Calculated properties

We ran GGA-PBEsol on In2Ge2O7 in Fd-3m, cubic (+2.4% [110] uniaxial strain) and found that its E_strained − E_unstrained is 3.485 meV/atom and its uniaxial stress σ (positive in tension) is 4.589 GPa.

We ran SevenNet-l3i5 (machine-learned potential) on MoRu2Ni in P4/mmm (+1.6% uniaxial strain along [100], other dimensions held) and found that its E_strained − E_unstrained is 3.994 meV/atom and its uniaxial stress σ (positive in tension) is 5.765 GPa.

We ran SevenNet-l3i5 (machine-learned potential) on TiCo6Al6 in Immm, orthorhombic (biaxially strained by +1% in the (001) plane) and found that its E_strained − E_unstrained is 2.096 meV/atom and its mean in-plane stress (negative in compression) is 2.573 GPa.

We ran MACE-MPA-0 (machine-learned potential) on Hf4Pt4Zn3Cd in P-1, triclinic (biaxially strained by +1.2% in the (010) plane) and found that its E_strained − E_unstrained is 3.979 meV/atom and its mean in-plane stress (negative in compression) is 2.969 GPa.